Computed values

At the r2SCAN+U and HSE06 level, Zn3MnO4 in Pmn21, no. 31 shows a clamped-ion dielectric permittivity ε(∞) of 3.80, an ionic permittivity of 4.79, an index of refraction (n) of 1.95, an optical birefringence of 0.015, a reflectivity below the band gap of 0.104 and an electronic polarisability of 11.3 Å³ per formula unit.

According to PBEsol+U, GeTa3(PO4)6 in R3, no. 146 has a clamped-ion dielectric permittivity ε(∞) of 3.47, an ionic permittivity of 6.74, an index of refraction (n) of 1.86, an optical birefringence of 0.062, a reflectivity below the band gap of 0.091 and an electronic polarisability of 50.6 Å³ per formula unit.

According to r2SCAN, Zn3(BO3)2 in C2/c has a clamped-ion dielectric permittivity ε(∞) of 3.04, an ionic permittivity of 4.35, an index of refraction (n) of 1.74, an optical birefringence of 0.108, a reflectivity below the band gap of 0.073 and an electronic polarisability of 11.8 Å³ per formula unit. As measured, Zn3(BO3)2 (phase not stated) has a refractive index of 1.669 (at 589 nm, least principal value).

At the HSE06 level, MgTi2O5 in Cmc21 shows a clamped-ion dielectric permittivity ε(∞) of 4.41, an index of refraction (n) of 2.10, an optical birefringence of 0.107, a reflectivity below the band gap of 0.126 and an electronic polarisability of 11.5 Å³ per formula unit. Experiment gives MgTi2O5 (Cmcm) a refractive index of 2.19 (at 589 nm, middle principal value).

According to r2SCAN+U and HSE06, DyCrO4 (dysprosium chromate(V)) in I4122, no. 98 has a clamped-ion dielectric permittivity ε(∞) of 4.08, an ionic permittivity of 9.10, an index of refraction (n) of 2.02, an optical birefringence of 0.218, a reflectivity below the band gap of 0.114 and an electronic polarisability of 9.52 Å³ per formula unit.

At the HSE06 level, güggenite (Cu2MgO3) shows a clamped-ion dielectric permittivity ε(∞) of 4.72, an index of refraction (n) of 2.17, an optical birefringence of 0.452, a reflectivity below the band gap of 0.137 and an electronic polarisability of 7.90 Å³ per formula unit.

According to HSE06, TmCrO4 in I4122, no. 98 has a clamped-ion dielectric permittivity ε(∞) of 4.13, an index of refraction (n) of 2.03, an optical birefringence of 0.223, a reflectivity below the band gap of 0.116 and an electronic polarisability of 9.25 Å³ per formula unit.

According to r2SCAN+U and HSE06, Ca2SnVO6 in P21/c has a clamped-ion dielectric permittivity ε(∞) of 4.46, an ionic permittivity of 20.0, an index of refraction (n) of 2.11, an optical birefringence of 0.051, a reflectivity below the band gap of 0.128 and an electronic polarisability of 14.8 Å³ per formula unit.

At the HSE06 level, barite-type calcium sulphate shows a clamped-ion dielectric permittivity ε(∞) of 2.65, an index of refraction (n) of 1.63, an optical birefringence of 0.020, a reflectivity below the band gap of 0.057 and an electronic polarisability of 5.99 Å³ per formula unit. In experiments on CaSO4 (anhydrite, Cmcm), the electronic permittivity is 2.5 (polycrystal, optical frequencies), the refractive index is 1.58 (at 589 nm, single value) and the size of the birefringence is 0.044 (at 589 nm).

At the r2SCAN and r2SCAN+rVV10 level, Cs2SnAs2 in Ibam shows a clamped-ion dielectric permittivity ε(∞) of 5.79, an ionic permittivity of 4.43, an index of refraction (n) of 2.41, an optical birefringence of 0.549, a reflectivity below the band gap of 0.170 and an electronic polarisability of 28.8 Å³ per formula unit.

According to HSE06, BaGaAlSe4 in P4/nbm, no. 125 has a clamped-ion dielectric permittivity ε(∞) of 5.10, an index of refraction (n) of 2.26, an optical birefringence of 0.190, a reflectivity below the band gap of 0.149 and an electronic polarisability of 27.6 Å³ per formula unit.

According to r2SCAN, bradleyite (Na3Mg(CO3)(PO4)) has a clamped-ion dielectric permittivity ε(∞) of 2.34, an ionic permittivity of 4.10, an index of refraction (n) of 1.53, an optical birefringence of 0.065, a reflectivity below the band gap of 0.044 and an electronic polarisability of 11.0 Å³ per formula unit. As measured, it has a refractive index of 1.546 (bradleyite, single crystal, at 589 nm).

According to HSE06, CsMoO2F3 in Imma, no. 74 has a clamped-ion dielectric permittivity ε(∞) of 2.42, an index of refraction (n) of 1.56, an optical birefringence of 0.102, a reflectivity below the band gap of 0.047 and an electronic polarisability of 9.87 Å³ per formula unit.

According to r2SCAN+U and HSE06, Nb2VO6 in P42/mnm, no. 136 (remark: has imaginary modes) has a clamped-ion dielectric permittivity ε(∞) of 7.83, an index of refraction (n) of 2.80, an optical birefringence of 0.384, a reflectivity below the band gap of 0.224, an electronic polarisability of 17.2 Å³ per formula unit and a maximum polar-mode LO frequency ωLO of 768 cm^-1.

According to r2SCAN and r2SCAN+rVV10, Ag(C4H4N2)(NO2) in C2/c has a clamped-ion dielectric permittivity ε(∞) of 3.31, an ionic permittivity of 2.02, an index of refraction (n) of 1.82, an optical birefringence of 0.331, a reflectivity below the band gap of 0.084 and an electronic polarisability of 14.8 Å³ per formula unit.

According to r2SCAN+rVV10 and HSE06, K2CoS2 in Ibam, no. 72 has a clamped-ion dielectric permittivity ε(∞) of 3.77, an ionic permittivity of 3.11, an index of refraction (n) of 1.94, an optical birefringence of 0.251, a reflectivity below the band gap of 0.103 and an electronic polarisability of 14.4 Å³ per formula unit.